Computed values

Task: estimate the PBE result for the (010) surface of WMo2 in Fmmm (9.0 Å film).
Answer: average DOS within approximately ±0.2 eV of the Fermi level 0.936 states/eV per atom

Task: estimate the LDA result for a (11-20) slab of PtAu in #187 (6.9 Å film).
Answer: average DOS within approximately ±0.2 eV of the Fermi level 0.731 states/eV per atom

Q: What does optB88-vdW give for the (100) surface of NbMo in Cmmm (9.7 Å film)?
A: The average DOS within approximately ±0.2 eV of the Fermi level is 1.309 states/eV per atom.

Q: What does PBEsol give for a (001) slab of MnP-type NiSi (11.2 Å film)?
A: The average DOS within approximately ±0.2 eV of the Fermi level is 0.400 states/eV per atom.

Q: What does PBE give for a (100) slab of CoFe in #65 (8.3 Å film)?
A: The average DOS within approximately ±0.2 eV of the Fermi level is 1.013 states/eV per atom, the degree of spin polarisation around EF is -66.69 % and the maximum local spin moment is 2.998 μB.

Q: What does PBEsol give for a (110) slab of TaRe2 in #139 (6.7 Å film)?
A: The average DOS within approximately ±0.2 eV of the Fermi level is 0.955 states/eV per atom.

Q: What does PBE give for a (11-20) slab of PdNi in #166 (9.3 Å film)?
A: The average DOS within approximately ±0.2 eV of the Fermi level is 1.593 states/eV per atom, the degree of spin polarisation around EF is -84.09 % and the maximum local spin moment is 0.906 μB.

Task: estimate the PBEsol result for a (100) slab of ordered W0.5Mo0.5Si2 in #65 (6.8 Å film).
Answer: average DOS within approximately ±0.2 eV of the Fermi level 0.668 states/eV per atom

Task: estimate the PBEsol result for a (010) slab of ZrGeSi in #43 (11.4 Å film).
Answer: average DOS within approximately ±0.2 eV of the Fermi level 0.527 states/eV per atom

Task: estimate the BLYP result for a (100) slab of IrO2 in #136 (9.1 Å film).
Answer: average DOS within approximately ±0.2 eV of the Fermi level 0.802 states/eV per atom

Q: What does vdW-DF-cx give for a (010) slab of WMoGeSi3 in #38 (6.8 Å film)?
A: The average DOS within approximately ±0.2 eV of the Fermi level is 0.694 states/eV per atom.

Task: estimate the rev-vdW-DF2 result for a film, in (11-20) orientation, of ZrB2 (about 8 Å thick, with Sc for the outermost Zr).
Answer: average DOS within approximately ±0.2 eV of the Fermi level 0.410 states/eV per atom

Task: estimate the PBE result for a (11-20) slab of CdNiSe2 in #160 (6.1 Å film).
Answer: average DOS within approximately ±0.2 eV of the Fermi level 0.767 states/eV per atom, degree of spin polarisation around EF -24.82 % and maximum local spin moment 0.823 μB

Task: estimate the PW91 result for Ta2NbC3 in #139.
Answer: average DOS within approximately ±0.2 eV of the Fermi level 0.283 states/eV per atom

Task: estimate the WC result for a (100) slab of orthorhombic RuB2 (7.1 Å film).
Answer: average DOS within approximately ±0.2 eV of the Fermi level 0.289 states/eV per atom

Q: What does PBEsol give for the (110) surface of Ta2VC3 in I4/mmm (6.5 Å film) (remark: doubtful: the k-mesh, or the interpolation on it, may be too coarse)?
A: The average DOS within approximately ±0.2 eV of the Fermi level is 0.527 states/eV per atom.

Task: estimate the PBEsol result for a (100) slab of ScTaAl2 in #31 (3.8 Å film).
Answer: average DOS within approximately ±0.2 eV of the Fermi level 1.136 states/eV per atom

Task: estimate the PBE result for MoNi4 in #87.
Answer: average DOS within approximately ±0.2 eV of the Fermi level 1.079 states/eV per atom

Task: estimate the RPBE result for a film, in (11-20) orientation, of AgAl3 (about 10 Å thick, with Zn for the outermost Ag).
Answer: average DOS within approximately ±0.2 eV of the Fermi level 0.453 states/eV per atom

Q: What does r2SCAN give for a (11-20) slab of NiCu in #187 (7.4 Å film)?
A: The average DOS within approximately ±0.2 eV of the Fermi level is 0.737 states/eV per atom, the degree of spin polarisation around EF is -46.63 % and the maximum local spin moment is 0.718 μB.

Q: What does LDA give for FeB-type HfSi in Pnma?
A: The average DOS within approximately ±0.2 eV of the Fermi level is 0.226 states/eV per atom.

Task: estimate the LDA result for a (110) slab of TiVN2 in #123 (8.3 Å film).
Answer: average DOS within approximately ±0.2 eV of the Fermi level 0.672 states/eV per atom

Task: estimate the PBEsol result for a (111) slab of Ag3Zn in #221 (4.6 Å film) (remark: doubtful).
Answer: average DOS within approximately ±0.2 eV of the Fermi level 0.399 states/eV per atom

Q: What does WC give for a (100) film of Zr3Si2 (about 11 Å thick)?
A: The average DOS within approximately ±0.2 eV of the Fermi level is 0.993 states/eV per atom.